{"formula": "amorphous In-Ga-Zn oxide (In:Ga:Zn = 10:1:1)", "case": "In atom (bonded to 6 O at 2.10 to 2.28 Å), defect-free, quenched sample 6", "xc": "LAK on r2SCAN geometries", "remark": "such values missed their lab check, which had only other elements; a learned potential made the glass; the sign means little, as η is near 1", "¹¹⁵In NQCC (C_Q) [MHz]": -180}
{"formula": "amorphous In-Zn oxide (In:Zn = 5:1)", "case": "In atom (with a share of the trapped electrons; neighbours O at 2.18, 2.25, 2.28, 2.30 and 2.41 Å; nearest metal In at 3.14 Å; 1.65 Å from the defect) at an O vacancy (charge 0; the missing O was bonded to 3 In; nearest metals In at 1.7 Å, In at 1.8 Å, In at 2.1 Å, In at 3.5 Å and In at 3.8 Å)", "xc": "r²SCAN", "remark": "such values missed their lab check, which had only other elements; a learned potential made the glass; it may ionize in a larger cell", "¹¹⁵In NQCC (C_Q) [MHz]": 123, "quadrupole asymmetry parameter η": 0.24}
{"formula": "amorphous In-Ga oxide (In:Ga = 2:1)", "case": "In atom (bonded to 6 O; 2.70 Å from the defect) at interstitial H (charge -1; as a hydroxyl; nearest metals Ga at 2.4 Å, In at 2.7 Å, In at 2.8 Å, Ga at 2.8 Å and In at 3.0 Å)", "xc": "LAK on r2SCAN geometries", "remark": "such values missed their lab check, which had only other elements; a learned potential made the glass; it may ionize in a larger cell; metals trap two of the electrons, and in HSE06 such forms are almost never as stable as charge +1", "¹¹⁵In NQCC (C_Q) [MHz]": 291}
{"formula": "amorphous In2O3 (a-In2O3)", "case": "In atom (bonded to 5 O; 3.25 Å from the defect) at interstitial H (charge -1; as a hydroxyl; nearest metals In at 2.6 Å, In at 2.7 Å, In at 2.7 Å, In at 2.8 Å and In at 2.9 Å)", "xc": "r²SCAN", "remark": "such values missed their lab check, which had only other elements; a learned potential made the glass; it may ionize in a larger cell; metals trap two of the electrons, and in HSE06 such forms are almost never as stable as charge +1; includes a lasting rearrangement of the glass", "¹¹⁵In NQCC (C_Q) [MHz]": 185, "quadrupole asymmetry parameter η": 0.02}
{"formula": "amorphous phase of In-Ga-Zn-O with 3:2:1 cation stoichiometry", "case": "In atom (bonded to 6 O at 2.11 to 2.53 Å), defect-free, quenched sample 4", "xc": "r2SCAN with semicore states", "remark": "such values missed their lab check, which had only other elements; a learned potential made the glass", "¹¹⁵In NQCC (C_Q) [MHz]": 206}
{"formula": "non-crystalline In-Zn oxide of metal composition In:Zn = 2:1", "case": "In atom (bonded to 5 O; 3.31 Å from the defect) at interstitial H (charge +1; as a hydroxyl; nearest metals Zn at 2.4 Å, Zn at 2.5 Å, Zn at 2.5 Å, In at 2.8 Å and Zn at 2.9 Å)", "xc": "r²SCAN", "remark": "such values missed their lab check, which had only other elements; a learned potential made the glass", "¹¹⁵In NQCC (C_Q) [MHz]": -135, "quadrupole asymmetry parameter η": 0.70}
{"formula": "non-crystalline In-Ga oxide of metal composition In:Ga = 3:1", "case": "In atom (bonded to 5 O at 2.09 to 2.20 Å), defect-free, quenched sample 8", "xc": "LAK on r2SCAN geometries", "remark": "such values missed their lab check, which had only other elements; a learned potential made the glass", "¹¹⁵In NQCC (C_Q) [MHz]": -162}
{"formula": "amorphous phase of In-Ga-Zn-O with 3:1:1 cation stoichiometry", "case": "In atom (bonded to 6 O; 3.94 Å from the defect) at an O vacancy with one H 2.7 Å away (charge -1; as H on metal; the missing O was bonded to 4 In; the metals nearest to the vacant site are In at 1.9 Å, In at 2.3 Å, In at 2.6 Å, In at 2.7 Å and In at 2.8 Å)", "xc": "HSE06 on r2SCAN geometries", "remark": "such values missed their lab check, which had only other elements; a learned potential made the glass; it may ionize in a larger cell; metals trap two of the electrons, and in HSE06 such forms are almost never as stable as charge +1", "¹¹⁵In NQCC (C_Q) [MHz]": -198}
{"formula": "non-crystalline In-Zn oxide of metal composition In:Zn = 1:1", "case": "In atom (bonded to 5 O; 3.54 Å from the defect) at interstitial H (charge -1; as H on metal; nearest metals In at 1.9 Å, Zn at 2.0 Å, In at 2.2 Å, In at 3.0 Å and In at 3.4 Å)", "xc": "HSE06 on r2SCAN geometries", "remark": "such values missed their lab check, which had only other elements; a learned potential made the glass; usually not the lowest form at this charge; includes a lasting rearrangement of the glass", "¹¹⁵In NQCC (C_Q) [MHz]": -322}
{"formula": "amorphous phase of In-Ga-Zn-O with 4:1:1 cation stoichiometry", "case": "In atom (bonded to 5 O; 3.44 Å from the defect) at interstitial H (charge +1; as a hydroxyl; nearest metals Zn at 2.3 Å, Ga at 2.5 Å, In at 2.6 Å, In at 3.4 Å and In at 3.4 Å)", "xc": "LAK on r2SCAN geometries", "remark": "such values missed their lab check, which had only other elements; a learned potential made the glass; includes a lasting rearrangement of the glass", "¹¹⁵In NQCC (C_Q) [MHz]": 242}